When GaAl2BAs4 (Imm2, no. 44) is calculated with PET-OMat-S (machine-learned potential), the frequency of the lowest Γ-point optical mode (negative values denote imaginary frequencies) is -91.34 cm^-1.
When Cs2Cu2SnTe4 (C222, no. 21) is calculated with AM05 (remark: doubtful: it includes the strain energy of another functional's geometry), the ΔEf is -0.4 eV per atom.
When CrMnIrNi (Pmmm, no. 47) is calculated with WC (remark: not the ground state; doubtful), the ΔEf is -0.1 eV per atom.
We ran hybrid DFT (HSE06) on CdRhSi2 (P4/nmm, no. 129) and found that its electronic DOS in a window of about ±0.2 eV centered on the Fermi energy is 0.265 states/eV per atom.
When Al7As4Sb3 (R3, no. 146) is calculated with DFT (PBEsol), the harmonic mean of the directional hole effective masses is 0.212 m_e, the arithmetic mean of the Voigt and Reuss shear moduli is 34.28 GPa, the Young's modulus (Voigt–Reuss–Hill average) is 87.09 GPa, the c11 is 115.0 GPa and the c12 is 40.46 GPa.
We ran WC on ordered NiGe0.25Si0.75 (P4mm, no. 99) and found that its electronic DOS in a window of about ±0.2 eV centered on the Fermi energy is 0.299 states/eV per atom.
We ran DFT (PBEsol) on Cr4Al11 (P-1) and found that its maximum distance from Al to its first-shell neighbors is 3.221 angstrom.
When CoPt2Cu2 (P-3m1, no. 164) (uniaxial strain ε = -2.4% along [0001]) is calculated with DFT (PBEsol), the atomic volume is 13 Å³ per atom.
When LaPdAl (P-6m2) is calculated with DFT (PBEsol), the ΔEf is -0.7 eV per atom.
Experiment gives PdF2 (phase not stated) a formation enthalpy of -112 kcal/mol, or -1.62 eV/atom (298 K). We ran SCAN+rVV10 on PdF2 (Fm-3m, no. 225) and found that its ΔEf is -1.0 eV per atom.
We ran DFT (r2SCAN) on ordered W0.5Mo0.5Pd2 (P4/mmm, no. 123) (applied [001]–[110] shear of +4.5%) and found that its mean NN distance is 2.701 angstrom, its minimum first-shell distance around Mo is 2.699 angstrom and its maximum distance from Mo to its first-shell neighbors is 2.783 angstrom.
When Co4AgAl5 (P4/mmm) is calculated with MACE-MPA-0 (machine-learned potential), the c44 is 83.80 GPa, the Voigt-Reuss-Hill Poisson ratio ν_VRH is 0.295, the polycrystalline longitudinal elastic wave velocity vl is 6.429 km/s, the polycrystalline shear wave velocity is 3.465 km/s and the elastic Debye temperature θD is 496.8 K.
We ran hybrid DFT (HSE06) on K3NaAg2SbBi (P1) and found that its ΔEf is -0.4 eV per atom.
When Pd5Cu (P4/mmm, no. 123) is calculated with DFT (PBEsol), the density ρ is 11.76 g/cm³, the mean NN distance is 2.665 angstrom, the cell parameter a is 2.732 angstrom, the cell length c is 11.27 angstrom and the average distance from the Pd site to its 12 nearest neighbors is 2.721 angstrom.
When Sc4In3N7 (I4/mmm, no. 139) (biaxially strained by +1% in the (001) plane) is calculated with hybrid DFT (HSE06), the computed band gap is 1.6 eV.
When Ag5Si3 (C2/m) is calculated with DFT (r2SCAN), the computed band gap is 0.0 eV.